## gaseous Cr(C6H6)(CO)2⁺, quartet, cation of: (benzene)dicarbonylchromium
ωB97X-D3(BJ) results
smallest chromium–carbon internuclear separation (central atom to ligand): 1.973 Å
longest Cr–C distance from the central atom to a ligand: 2.364 Å
θ(C–Cr–C): 92 degrees
C-Cr-C6H6 angle: 134 degrees